Task: estimate the r²SCAN result for a neutral Pd-on-Ag antisite in PtPdAgB [R3m] (28-atom cell, from the pure elements).
Answer: defect formation energy 0.2 eV

Task: estimate the HSE06 result for the Y$_{3}$CuAl$_{5}$ (10$\bar{1}$0) surface [P$\bar{6}$2m] (6.0-Å-thick slab).
Answer: density of states within about 0.2 eV of the Fermi level 0.630 states/eV per atom

Task: estimate the vdW-DF-cx result for a Rh$_\text{Co}$ center in Ir$_{7}$Co [Fm$\bar{3}$m] (1/4 substitution) (remark: doubtful: it includes the strain energy of another functional's geometry).
Answer: substitution energy -0.3 eV

Task: estimate the PBEsol result for Pb$_{3}$O$_{4}$ [Pbam].
Answer: lattice constant a 6.799 Å, lattice constant b 9.932 Å and lattice constant c 3.445 Å